Computed values

## bare Ag(111), ordered monolayer of the alkyne C12H5F17 (R-C≡CH → RCC* + ½ H2, R = 1H,1H,2H,2H-perfluorodecyl)
r2SCAN+rVV10 on rev-vdW-DF2 geometries results
remark: this kind of calculation missed its lab check
SAM packing density with the lowest energy per adsorbate (2.32 vs 2.78 vs 3.47): 3.47 molecules/nm²

## 4H-SiC in P63mc, S on C's site next to Si on C's site, 4H polytype, charge 0, C1 symmetry, local vibrational mode: the 3rd highest of 3, in a phonon gap
PBEsol at r2SCAN's lattice results
remark: its lab check passed, but had no case like this
harmonic frequency ω: 635 cm⁻¹

## HCOOH* → CHOH* + O* on Ir(211) already carrying 12.8 × 10¹⁴ F adatoms/cm², 1.09 nm² cell
optB88-vdW//rev-vdW-DF2 results
remark: the same calculation in rev-vdW-DF2 missed its lab check on clean surfaces' barriers; the layer rearranges into a higher form than its reference, and a lower one may exist; the barrier may be too low, as DFT didn't follow the whole path
reaction barrier measured from the adsorbed reactant: 2.44 eV
transition-state energy relative to the separately adsorbed products: 1.84 eV
apparent activation energy relative to the gas-phase reactant: 1.26 eV
transition-state energy relative to that on the clean surface, both referenced to the gas phase: 1.73 eV

## non-crystalline In–Ga–Zn oxide with [In]:[Ga]:[Zn] = 4:2:3, mean spectrum of 8 random O atoms, defect-free, quenched sample 5, 1 eV broadening, energy scale calibrated to ZnO's measured peak
r2SCAN with half a core hole results
remark: not checked against measurements; a learned potential made the glass
O K-edge absorption cross section at the 1st of 2 peaks: 0.95 Mb
O K-edge absorption cross section at the 2nd of 2 peaks: 0.93 Mb

## Sn-doped GaSb (F-43m, 2.7×10²⁰ cm⁻³, 1.56% of Ga sites substituted), periodic array of neutral dopants, at the undoped r2SCAN+rVV10 lattice, no spin-orbit coupling
r2SCAN results
remark: not checked against measurements; the sampled k-points may miss some valleys
EF − E_CBM of the pure host at equal electron concentration with a homogeneous compensating background charge: 0.422 eV

## zinc-blende GaP in #216, P(Ga) defect, charge +1, Td symmetry
RPBE at r2SCAN's lattice results
remark: the cell may be too small
mean separation of the defect's phosphorus atom from 4 neighbouring phosphorus atoms in a cell of 64 lattice sites sampled at one k-point: 2.311 Å

## zirconium impurity at the (11-24)[1-100] symmetric tilt boundary in hexagonal close-packed ruthenium, one solute atom per 0.65 nm²
r2SCAN results
remark: not checked against measurements; the host has moments that may be an artifact
solute segregation energy at the fracture surface, lowest-energy site of both surfaces, relative to a substitutional site in bulk Ru (negative means attraction to the surface): -1.92 eV

## a 2-atom Sb cluster on bare Ge(100), with buckled dimers (p(2×2)), unreacted with the surface
HSE06+D3(BJ)//r2SCAN+rVV10 results
remark: the same calculation in r2SCAN+rVV10 missed its lab check
energy of the non-flat (heaped or upright) geometry referenced to the flat-lying geometry: 2.84 eV

## h-BN, (N(B)–C(B)) defect complex, at the measured lattice, charge 0, spin 1/2, about C1 symmetry
DD-PBE0 on HSE06 geometries results
integrated spin density summed over all B sites: 0.13 electrons
integrated spin density summed over all C sites: 0.03 electrons
integrated spin density summed over all N sites: 0.84 electrons

## Ni_Rh at the Σ5 (310)[001] STGB of CsCl-type RhAl, substituting for Rh 2.1 Å from the boundary plane, one solute atom per 0.84 nm²
r2SCAN results
remark: not checked against measurements
impurity segregation energy with respect to a substitutional lattice site in bulk RhAl (negative if bound): -0.18 eV

## rhombohedral ZnInGaO4 in #160, Al(i) defect, ordered model, charge +3, no free-carrier scattering, 1e20 defects/cm³, 300 K, relaxation-time approximation
r2SCAN + T-matrix and Boltzmann transport results
remark: this method missed its lab check on dopants that give free carriers; the defect's scattering is probably a little low; the real, disordered material conducts heat much less well
phonon frequency at 50% cumulative lattice thermal conductivity: 1.2 THz
MFP at the 50% point of the phonon thermal conductivity accumulation function: 310 nm

## amorphous In-Ga-Zn oxide (In:Ga:Zn = 2:1:3), O atom (bonded to 2 In, 1 Ga and 1 Zn; 2.77 Å from the defect) at an O vacancy holding one H (charge -1; as H on metal; the missing O was bonded to 2 In and 1 Ga; nearest metals In at 1.9 Å, Ga at 1.9 Å, In at 2.4 Å, Zn at 2.6 Å and Zn at 3.3 Å)
LAK on r2SCAN geometries results
remark: such values missed their lab check; a learned potential made the glass; it may ionize in a larger cell; metals trap two of the electrons, and in HSE06 such forms are almost never as stable as charge +1
¹⁷O quadrupole coupling constant (C_Q): -2.53 MHz